Calculated properties

## TlCuPaS3 (Cmcm)
r²SCAN results
enthalpy of formation: -1.22 eV/atom